First-principles data

According to hybrid DFT (HSE06), MgAgAlSe3 [Cm] (-1% uniaxial strain along [010]) has an a-axis lattice constant of 13.80 angstrom, a unit-cell edge length b of 4.022 angstrom, a c of 6.065 angstrom, a mass density of 4.345 g/cm3, a mean NN distance of 2.450 angstrom and a minimum distance from Mg to its nearest neighbors of 2.531 angstrom. At the DFT (PBEsol) level, CrAg3 [I4/mmm] shows a net magnetic moment μ of 0.00 μ_B/atom. At the SevenNet-l3i5 (machine-learned potential) level, Ba2CuO2F2 [I4/mmm] shows a minimum optical phonon frequency ω_min at the Γ point (imaginary modes negative) of 81.65 cm-1. According to r2SCAN+D3(BJ), C2N4O4S3 [C2/c] has a minimum optical phonon frequency ω_min at the Γ point (imaginary modes negative) of 43.48 cm-1. At the DFT (PBEsol) level, BeCdSnGeP4 [I-4] shows a hole effective mass (harmonic mean over directions) of 0.193 m_0. According to r2SCAN+rVV10, Mo3S4Se2 [Cm] (4 GPa) has a calculated direct band gap of 1.162 eV. At the MACE-MPA-0 (machine-learned potential) level, L12 TiPd3 [Pm-3m] (under uniaxial strain of -2.4% in the [111] direction) shows an E_strained − E_unstrained of 8.109 meV/atom and a longitudinal stress in uniaxial tension (+) or compression (−) of -7.214 GPa. According to SCAN, alpha-tin (+3% shear deformation between [001] and [110]) has an electronic density of states near the Fermi level (within about 0.2 eV) of 0.079 states/eV per atom, an E_strained − E_unstrained of 2.185 meV/atom and a τ_shear of 0.740 GPa.